Calculated properties

| Compound | Space group | Case | Theory | Result |
|---|---|---|---|---|
| ZnGa₄As₄S(11-20) surface | R3m, No. 160 | 6.0 Å film | r2SCAN+D3(BJ)-ATM | ionisation energy 5.3 eV |
| ScVAsPO₈ | Cm, No. 8 | - | revPBE0 | largest local spin magnetic moment μ_spin 1.874 μ_B |
| Sr₂NbN₃(0 0 1) surface | C2/c, No. 15 | 18.7 Å film | r2SCAN meta-GGA | ionisation energy 4.1 eV |
| W₂GeSi₃(0 1 0) surface | Immm, No. 71 | 11.9 Å film | DFT (PBEsol) | work function φ 4.5 eV |